Computed values

NbIrPb (#216)
functional: optB88-vdW
cell volume per atom: 21.2 Å³/atom

InAl3Sb4 (P3m1), +2% biaxial strain in the (11-20) plane
functional: DFT-HSE06
theoretical E_g^dir: 1.097 eV
strain energy E_s: 8.294 meV/atom
mean in-plane stress (negative in compression): 2.126 GPa

tau-MnAl (P4/mmm), +0.5% uniaxial strain along [100]
functional: DFT-r2SCAN
theoretical energy gap: 0.00 eV

Al8PAs5Sb2 (R3m)
functional: DFT-HSE06
theoretical energy gap: 1.08 eV

ZnAlB₄ (#191)
functional: DFT-PBEsol
cell volume per atom: 8.7 Å³/atom

MgZnNa2F6 (Fm-3m)
functional: DFT-r2SCAN
electron effective mass m*: 0.54 m_e

LiAgZnSiSe4 (I-4)
functional: optB88-vdW
hole eff. mass (directional harmonic avg.): 0.869 m_e

Cu5In (C2/m)
functional: DFT-r2SCAN
lowest zone-centre optic mode frequency (negative when imaginary): 75.77 cm⁻¹

K₂TlCl₃ (#71), +1.5% biaxial strain in the (100) plane
functional: DFT-HSE06
remark: without LO-TO splitting
highest optical phonon frequency at Γ: 134 cm⁻¹

Mg₂YIr₂ (#139), on the lattice of Mg2YFe2
functional: DFT-PBEsol
lowest zone-centre optic mode frequency (negative when imaginary): 51.82 cm⁻¹

indium orthotantalate (#12)
functional: DFT-r2SCAN
formation enthalpy: -2.58 eV per atom

CdZnGeO₄ (#74)
functional: DFT-PBEsol
theoretical E_g^dir: 0.620 eV

ordered MgS₀.₂₅Se₀.₅Te₀.₂₅ (#160)
functional: PBEsol+D3(BJ)
electron effective mass m*: 0.20 m_e

HfGeSi2O8 (Immm)
functional: DFT-r2SCAN
compression modulus: 270 GPa

Sc₃GaSe₄Te₂ (#5)
functional: DFT-HSE06
remark: doubtful: it includes the strain energy of another functional's geometry
ΔE_mix vs. Immm Sc₂Se₂Te and Immm Ga₂Se₂Te: 43.05 meV/atom

ordered AlP₀.₂₅As₀.₇₅ (#25), -1.5% uniaxial strain along [001]
functional: GFN1-xTB (tight binding)
cell volume per atom: 21.5 Å³/atom